DFT results

clean (100) surface of TiN, Si atom (bonded to 3 H and N, and to N of the surface) of intact adsorbed SiH3(NMe2), coverage 0.86 × 10¹⁴ cm⁻² by r²SCAN ΔSCF on r²SCAN+rVV10 geometries (remark: not checked against measurements) => core-level Si 2p3/2 binding-energy shift (relative to Si bonded to 3 H and N in gaseous SiH3(NMe2), after adding the adsorbate-free surface's work function) -2.32 eV, initial-state part of the Si 2p3/2 shift (relative to Si bonded to 3 H and N in gaseous SiH3(NMe2), after adding the adsorbate-free surface's work function) 0.48 eV, final-state (screening) part of the Si 2p3/2 shift (relative to Si bonded to 3 H and N in gaseous SiH3(NMe2), after adding the adsorbate-free surface's work function) -2.80 eV